Simulation summary

According to r²SCAN+D3(BJ), Ga2STe in P2/m has a volume per atom of 26.0 Å^3/atom.